Computed values

Cu2InBS4 in I-4 was studied in r2SCAN meta-GGA (remark: doubtful), where its harmonic mean of the directional hole effective masses equals 1.038 m0.
C₁₈H₈N₄O₂ in C2/m, No. 12 (under 1 GPa) was studied in vdW-DF3-opt2, where its harmonic mean of the directional hole effective masses equals 1.724 m0.
6H-zinc(II) sulfide (+1.5% [11-20] uniaxial strain) was studied in DFT (PBEsol), where its harmonic mean of the directional hole effective masses equals 0.396 m0, its total energy per atom referenced to zero strain equals 1.165 meV atom⁻¹ and its applied uniaxial stress (σ > 0 for tension) equals 1.377 GPa. Measurements on unstrained ZnS (phase not stated) find a hole mass of 0.57 m_e (average weighted mass).
ordered AlAs₀.₇₅Sb₀.₂₅ in I2₁2₁2₁, No. 24 was studied in DFT (PBEsol), where its harmonic mean of the directional hole effective masses equals 0.215 m0, its Voigt–Reuss–Hill shear modulus equals 36.03 GPa, its Hill-averaged Young's modulus equals 91.56 GPa, its Γ-point frequency of the computational cell's topmost phonon branch equals 371.4 1/cm, its 50th-percentile optical transition energy equals 3.976 eV and its energy relative to the P-4m2 ordering equals -3.668 meV atom⁻¹.
Within DFT-LDA, NaCl-type baria (applied [001]–[110] shear of +4.5%) (remark: doubtful) is found to have a harmonic mean of the directional hole effective masses of 0.928 m0.
YGaO₃ in Pm-3m, No. 221 (at the lattice parameters of LaGaO₃) was studied in DFT (PBEsol), where its harmonic mean of the directional hole effective masses equals 0.780 m0.
Within r2SCAN meta-GGA, BaSbH in P1, No. 1 (under biaxial strain of -1.5% in the (010) plane) (remark: doubtful) is found to have a harmonic mean of the directional hole effective masses of 0.464 m0.
Mo₂S₂SeTe in P3m1, No. 156 (under biaxial strain of -3% in the (0001) plane) was studied in LDA (VWN), where its harmonic mean of the directional hole effective masses equals 1.614 m0.
Within r2SCAN meta-GGA, Rb2NaFeBr6 in Fm-3m (remark: not the ground state; doubtful) is found to have a harmonic mean of the directional hole effective masses of 1.169 m0.
gallium(III) phosphate (GaPO₄) in P6₂22, No. 180 was studied in LAK (remark: doubtful), where its harmonic mean of the directional hole effective masses equals 3.373 m0.
Mg4CdSnS6 in P2/m (on the lattice of Mg4CdZnS6) was studied in SCAN, where its harmonic mean of the directional hole effective masses equals 0.534 m0.
Within DFT (PBEsol), antifluorite potassium chlorostannate (remark: doubtful) is found to have a harmonic mean of the directional hole effective masses of 1.364 m0.
Within vdW-DF-cx, C₃H₃IO₂ in Cmce, No. 64 (under 2 GPa) is found to have a harmonic mean of the directional hole effective masses of 2.132 m0.
C₈H₄As₂ in P2₁/c, No. 14 was studied in rVV10, where its harmonic mean of the directional hole effective masses equals 1.096 m0.
Within DFT (PBEsol), Cs₃AuGe₄ in Pmmn, No. 59 (biaxially strained by +2.4% in the (001) plane, cell otherwise fixed) (remark: doubtful) is found to have a harmonic mean of the directional hole effective masses of 0.346 m0.
Cs₂CdClI₃ in Immm, No. 71 was studied in HSE06 hybrid DFT (remark: doubtful), where its harmonic mean of the directional hole effective masses equals 1.438 m0.
Within r2SCAN+D3(BJ), Sn₆H₁₆O₄P₂ in P-1, No. 2 (under biaxial strain of -0.75% in the (100) plane) is found to have a harmonic mean of the directional hole effective masses of 1.319 m0, a total energy per atom referenced to zero strain of 0.169 meV atom⁻¹ and an average in-plane stress (σxx + σyy)/2 (tensile > 0) of -0.206 GPa.
Ga2AlB2N5 in R3m (at 6 GPa) was studied in DFT (PBEsol), where its harmonic mean of the directional hole effective masses equals 0.730 m0.
ordered Hg₀.₂Zn₀.₈Te in R3m, No. 160 (+2% [0001] uniaxial strain) was studied in DFT (PBEsol), where its harmonic mean of the directional hole effective masses equals 0.132 m0, its total energy per atom referenced to zero strain equals 2.580 meV atom⁻¹ and its applied uniaxial stress (σ > 0 for tension) equals 1.466 GPa.
Within SCAN, M'-lutetium orthotantalate in P2/c, No. 13 (under biaxial strain of -0.75% in the (010) plane) is found to have a harmonic mean of the directional hole effective masses of 2.073 m0.
Within mBEEF, KInSe2 in R-3m is found to have a harmonic mean of the directional hole effective masses of 0.632 m0.
BaPb4Se5 in Immm was studied in SOGGA (remark: doubtful), where its harmonic mean of the directional hole effective masses equals 0.245 m0.
Within r2SCAN meta-GGA, NaSc₂SbO₆ in R3, No. 146 (at the lattice parameters of NaSc₂BiO₆) (remark: doubtful) is found to have a harmonic mean of the directional hole effective masses of 7.340 m0.
C₁₈H₁₂N₄ in P-1, No. 2 (under 1.5 GPa) was studied in DFT-LDA (remark: doubtful), where its harmonic mean of the directional hole effective masses equals 0.628 m0.